r²SCAN+rVV10 gives an O atom (bonded to C and Al, and to Si of the surface) of intact adsorbed AlMe2(OiPr) on amorphous SiO2 surface at a coverage of 4.1 Si-CH3 groups per nm² (adsorbate coverage of 0.69 per nm²) (remark: one small patch, and a learned potential made the glass) a bond distance R(O–C) of 1.47 Å, a bond distance R(O–Al) of 1.85 Å, an adsorbate–substrate bond distance d(O–Si) of 1.76 Å and a height relative to the topmost heavy atom of the surface before adsorption of -2.1 Å.
r²SCAN+rVV10 gives a C atom (in CH3; bonded to 3 H, and to Ga of the surface) of the adsorbed product of the step AlMe2* → AlMe* + Me* (earlier: AlMe3 monomer dissociates at its bond to Me) on bare a-InGaZnO4 surface (adsorbate coverage of 0.86 per nm²) (remark: one small patch, and a learned potential made the glass; the product may have lower forms) a bond distance R(C–H) of 1.09 Å, an adsorbate–substrate bond distance d(C–Ga) of 1.93 Å and a height relative to the topmost heavy atom of the surface before adsorption of 0.5 Å.
RPBE//r²SCAN+rVV10 gives the etch step *RuOCl2 + *Cl → RuOCl3(g) (the Ru is an adatom, and takes Cl from the terrace) on Ru(0001) with 4.0 Cl per nm² on its terrace (1.01 nm² cell) (remark: not checked against measurements; the open-shell product is less sure) an energy change of reaction through to fully separated products of 3.35 eV, a desorption energy of the gaseous reaction product of 2.69 eV and a product desorption energy from the most stable adsorption geometry found of 3.25 eV.
DFT (r2SCAN) predicts that an O atom (bonded to 1 Ga and 2 Zn; 2.57 Å from the defect) at interstitial H (charge +1; as a hydroxyl; nearest metals Zn at 2.6 Å, Zn at 2.7 Å, Zn at 2.8 Å, Zn at 3.0 Å and Zn at 3.0 Å) in a-Ga-Zn-O (cation ratio Ga:Zn = 1:5) (remark: not checked against measurements; a learned potential made the glass; includes a lasting rearrangement of the glass; without the cell's charged background, about 0.2 eV higher per unit of positive charge; with the core hole its sign may differ) has a ΔEB(O 1s, initial state) with respect to the pristine-film O average of -0.29 eV and an O 1s binding energy shift in the initial-state approximation, relative to the same atom without the defect of 0.00 eV.
ωB97X-D3(BJ) gives gaseous TiH2Cl2⁻ (doublet, anion of: dichlorodihydridotitanium) a central atom–ligand distance d(Ti–H) of 1.754 Å, a central atom–ligand distance d(Ti–Cl) of 2.304 Å, a θ(Cl–Ti–Cl) of 125 deg, a smallest Cl–Ti–H bond angle of 105 deg, a θ_max(Cl–Ti–H) of 106 deg and a θ(H–Ti–H) of 109 deg.
transition-state theory on PBEsol with r²SCAN+rVV10's prefactor predicts that an isolated Ru adatom on Cu(110) under 3% biaxial compressive strain (remark: not checked against measurements; the adatom is metastable, as it's lower once it enters or rearranges the surface; the prefactor is assumed, and may be tenfold off) has an exchange rate per path with a surface atom at 25 °C of 2.3e+09 s⁻¹, an exchange rate per path with a surface atom at 100 °C of 9.5e+09 s⁻¹, an exchange rate per path with a surface atom at 250 °C of 4.7e+10 s⁻¹ and an exchange rate per path with a surface atom at 400 °C of 1.2e+11 s⁻¹.
HSE06 on r²SCAN+rVV10 geometries gives wurtzite GaN co-doped with Be (16.7% of cation sites) and Sn (16.7% of cation sites) (0 GPa, one Ga32Be8Sn8N48 quasirandom supercell, spatially uniform +P to −P switching through P6_3/mmc) (remark: not checked against measurements) a ferroelectric switching energy barrier of 395.1 meV per formula unit.
HSE06 on r²SCAN geometries gives an H atom (of a hydroxyl; nearest O at 0.967 and 2.45 Å; its O has In at 2.21 Å (which has 6 O), In at 2.28 Å (6 O)) at an O vacancy holding two H (charge +2; as one H on metal and a hydroxyl; the missing O was bonded to 2 In and 2 Zn; nearest metals In at 2.0 Å, Zn at 2.1 Å, In at 2.7 Å, Zn at 3.3 Å and Zn at 3.4 Å) in a-In-Zn-O (cation ratio In:Zn = 2:1) (remark: such values missed their lab check, which had only other elements; a learned potential made the glass) a C_Q(²H) of 0.305 MHz and a ηQ of 0.01.
ωB97X-D3(BJ) gives the transition state of the gas-phase reaction Ru(chd)(CO)2 + Si(OH)3(Si(OH)3) → Ru(Si(OH)3)2(chd)(CO)2 (singlet path; second reactant: a molecular model of an oxygen vacancy, which is an Si-Si bond; surface modeled: silica; chd: 1,3-cyclohexadiene) an interatomic distance of the Si–Si bond undergoing cleavage of 2.36 Å, a Mayer bond order for the silicon–silicon bond being cleaved of 0.81, a Ru-Si distance (shorter forming bond) of 3.19 Å, a Ru-Si Mayer bond order (shorter forming bond) of 0.09, a Ru-Si distance (longer forming bond) of 3.28 Å and a Ru-Si Mayer bond order (longer forming bond) of 0.09.
rev-vdW-DF2//r²SCAN+rVV10 predicts that bis(ethylcyclopentadienyl)ruthenium adsorbed on amorphous Al2O3 surface bearing 7.2 OH groups per nm² (1.11 nm² surface unit cell) (remark: not checked against measurements; includes a surface proton's move; one patch of a glass that a learned potential made; the slab has a lower form) has a molecular adsorption energy (negative if bound) of -0.99 eV.
DFT (r2SCAN) predicts that phosphorus hopping between interstitial positions in Al2 Cu1 (space group I4/mcm) (remark: not checked against measurements) has a classical energy barrier to three-dimensional migration (no ZPE) of 1.56 eV and a migration energy for three-dimensional diffusion including zero-point energy of 1.54 eV.
r²SCAN+rVV10 gives polar Pca2₁ HfO2 with cation-site fractions of 12.5% La and 12.5% Nb (no applied stress, one SQS realization with cell contents Hf24La4Nb4O64) an effective coordination of O atoms of 3.1 and an average bond length of O of 2.127 Å.
rev-vdW-DF2//PBE0-D3(BJ) gives the gas-phase reaction CH3CH(CH3)NCHCHO → CH3C(CH3)NCHCHO + H (remark: not checked against measurements) a 298 K enthalpy of reaction of 298.4 kJ/mol.
DFT (r2SCAN) predicts that Ge migration by the interstitial mechanism in CoSi2 (space group Fm-3m) has a Bader charge on Ge in the most stable configuration of -0.70 e, a magnetic moment of Ge in the lowest-energy state of 0.0 μB, a ΔV_rel (ground state) of 14.5 Å³, a shortest Ge-Co distance in the lowest-energy state of 2.40 Å and a shortest Ge-Si distance in the lowest-energy state of 2.47 Å.
rev-vdW-DF2 gives the reaction CH3C(CH2)NC* → CH3C(CH)NC* + H* on Ni/Si-terminated NiSi(111) (remark: not checked against measurements; the surface itself rearranges) a reaction energy at infinite separation of the adsorbed species of 0.13 eV.
PBEsol ΔSCF on r²SCAN+rVV10 geometries gives a Cl atom (in Cl3Hf; bonded to Hf; one of 3 alike) of the adsorbed product of the step Si-H* + HfCl4 → Si-HfCl3* + HCl on H/Si(111) (1 ML, one H on each top Si) (adsorbate coverage of 0.87 per nm²) (remark: not checked against measurements; the product may have lower forms) a chemical shift ΔEb of the chlorine 2p3/2 binding energy relative to chlorine bonded to hafnium in HfCl4 vapour of -1.62 eV.
B3LYP-D4/C-PCM with no outer waters gives aqueous [Zr(SO3)(OH)2(H2O)4] (dodecahedral, singlet, ligand bound by 2 O; ligand, in any protonation state: sulfite) a max. harmonic vib. freq. of 3831 cm-1.
r²SCAN on r²SCAN+rVV10 geometries gives a freestanding (111)-oriented film of R3-phase HfO2 (5 cation layers thick) (planes indexed in a 5.1 Å × 5.1 Å × 5.1 Å cell, F⁻ adsorbates (positive face) and O-site F (negative face), each at a coverage of 1 per 44 Å² cell) (remark: not checked against measurements; it may have no barrier to the lower form; rough, as the bare film leaves this phase; only metastable) a ΔE_rxn per surface charge pair for bare slab + HF → modified slab + H2O of -2.431 eV.
DFT (PBEsol) gives the migration of a substitutional Ru impurity atom into a neighboring V_Mo in Mo (space group Im-3m) (jump distance 2.73 Å, fractional displacement (0.5, 0.5, 0.5)) (remark: not checked against measurements) a migration barrier of 1.03 eV.
HSE06 on r²SCAN geometries predicts that a Zn atom (bonded to 4 O at 1.90 to 1.99 Å) in In-Ga-Zn oxide (amorphous, 5:1:6 metal atomic ratio) (melt-quench model no. 2, without defects) (remark: such values missed their lab check; a learned potential made the glass) has a QCC C_Q for Zn-67 of -15.1 MHz.
rev-vdW-DF2 gives monolayer BN on a polar monolayer of CuBiP2Se6 (√7×√7 on 1×1 cells, rotated by 19°, the polar layer strained to fit, the polar layer's dipole away from BN, which lies on its side without the Cu) (remark: not checked against measurements) a valence band maximum of BN relative to that of the polar layer of -0.173 eV, a valence band maximum of BN relative to the vacuum level below the polar layer of -5.895 eV, a conduction-band offset (CBO) of BN with respect to the polar layer of 3.382 eV and a conduction-band minimum (CBM) energy of BN, with the vacuum level below the polar layer set to zero of -1.192 eV.
DD-PBE0 gives the N_O defect in a-In-Ga-Zn-O with a cation ratio of In:Ga:Zn = 1:3:2 (on a threefold-coordinated O site with Ga neighbors at 1.85, 1.87 and 1.89 Å in the pristine host) (remark: a learned potential made the glass; not checked against measurements, and a related check on crystals missed; a single hole may be bound too weakly; one site in one model) a donor ionization energy (+/0) of 1.87 eV, an E_CBM - E(0/−) of 1.87 eV, an E(+/0) - E_VBM of 1.99 eV and an acceptor ionization energy (0/−) of 1.99 eV.
r²SCAN+rVV10 gives atomic Cl adsorbed on β-Si3N4(10-10) with 4.5 NH2 and 4.5 NH per nm² (coverage 0.76 per nm²) a deformation energy of the substrate of 0.59 eV, an interaction energy between the distorted adsorbate and distorted surface of -2.34 eV, a ΔEc,nl on adsorption (nonlocal dispersion term) of -0.13 eV, a ΔZPE_ads of 0.02 eV and a highest harmonic ν̃ of the adsorbate of 157 cm-1.
DFT (r2SCAN) predicts that the 13 non-hydroxyl O atoms (those within 4 Å of the defect) at interstitial H (charge -1; as a hydroxyl; nearest metals Zn at 2.5 Å, In at 2.7 Å, In at 2.8 Å, Ga at 2.9 Å and Zn at 2.9 Å) in In-Ga-Zn oxide (amorphous, 2:2:1 metal atomic ratio) (remark: not checked against measurements; a learned potential made the glass; it may ionize in a larger cell; metals trap two of the electrons, and in HSE06 such forms are almost never as stable as charge +1; includes a lasting rearrangement of the glass; without the cell's charged background, about 0.2 eV higher per unit of positive charge) has an average initial-state O 1s BE shift vs. the same atoms in the defect-free cell of 0.14 eV.